DFT results

We ran DFT-PBEsol on the band of the O-H stretch of hydrogen-bonded OH bonded to Si (one mode per cell) at the reacting site after the step Zr-O-H* + HfCl4 → Zr-O-HfCl3* + HCl (earlier: ZrCl4 binds at O-H and loses Cl as HCl, then H2O replaces the grafted group's Cl with OH, releasing HCl (three times)) on α-cristobalite SiO2(101) with 4.9 single silanols per nm² (1.6 nm² cell) (remark: not checked against measurements; the product may have lower forms) and found that its infrared intensity per cell for polarization perpendicular to the surface is 180 km/mol.